{"formula": "bare Al(111) substrate", "case": "ordered monolayer of the thiol C6HF5S (R-SH → RS* + ½ H2, R = pentafluorophenyl), 4.15 molecules per nm², 2 per cell", "xc": "rev-vdW-DF2", "remark": "not checked against measurements", "φ (uncoated substrate) [eV]": 4.23}